{"compound": "BaYCuNiO5", "space_group": "P4mm", "method": "DFT (PBEsol)", "average DOS within approximately ±0.4 eV of the Fermi level [states/eV per atom]": 0.400}